First-principles data

Calculations on CaCdF₄ (space group P4/mmm, No. 123) with PET-OMAD-S (machine-learned potential) yield an energy of mixing ΔE_mix (reference states: CaF₂ and CdF₂, both in space group Fm3̄m) of 1.050 meV per atom. With HISS+SOC, we obtain for Ca₃CdF₈ (space group Pm3̄m, No. 221) an energy of mixing ΔE_mix (reference states: CaF₂ and CdF₂, both in space group Fm3̄m) of 1.485 meV per atom.